formula & space group & method & resistivity–mean free path product along the worst axis [×10⁻¹⁶ Ω m²] \\
\hline
Au$_{2}$PbBi & Amm2 & r2SCAN & 13.6 \\
MgIn12Bi3 & P4/mmm & r2SCAN & 15.1 \\
SrLaNi2Ge4 & Amm2 & r2SCAN & 31.0 \\
Sc$_{5}$HfGa$_{6}$ & Immm & r2SCAN & 25.2 \\
TaNb$_{2}$Rh$_{5}$ & Pbam & r2SCAN & 18.2 \\
Ag4AuGa3 & I4/mmm & r2SCAN & 13.1 \\
YPd$_{6}$Ge$_{4}$ & P$\bar{6}$m2 & r2SCAN & 28.9 \\
HfTa$_{2}$Ru & Immm & r2SCAN & 22.0 \\